Simulation summary

Al<sub>2</sub>PAs (I-42d) by HSE → calculated E<sub>g</sub>^dir 2.150 eV
AgHg2AlSe4 (I-42m), (100) surface, 9.0 Å film by GGA-PBEsol → electron affinity (EA) 4.64 eV
Ti<sub>3</sub>TaAl<sub>2</sub>C<sub>2</sub>(11-20) (P3m1), 4.6 Å slab by optB88-vdW (remark: doubtful: it includes the strain energy of another functional's geometry) → E<sub>surf</sub> 2.67 J/m²
ZnIn<sub>2</sub>S<sub>4</sub>, ultrathin sheet by GGA-PBEsol (remark: doubtful) → electron affinity (EA) 4.26 eV
Mg3ZrPd4 (P4/mmm), neutral Mg vacancy (14-fold site), 32-atom cell by r²SCAN → electronic density of states near the Fermi level (within about 0.4 eV) 0.484 states/eV per atom
monoclinic Ta6W2SeSTe14 (#6) by PET-MAD-S 1.6 (machine-learned potential) (remark: doubtful: it includes the strain energy of another functional's geometry) → mixing enthalpy with respect to R3m Ta<sub>3</sub>WSeTe<sub>7</sub> and R3m Ta<sub>3</sub>WSTe<sub>7</sub> -0.028 meV/atom
Zr<sub>2</sub>RhNi<sub>6</sub>(001) (C2/m), 18.0 Å slab by LDA → electronic density of states near the Fermi level (within about 0.2 eV) 1.128 states/eV per atom
Hf<sub>2</sub>Zn<sub>3</sub>, slab cut parallel to the (001) plane, approximately 8 Å thick, with Hg on the outermost Zn sites by GGA-PBEsol → work function Φ 4.74 eV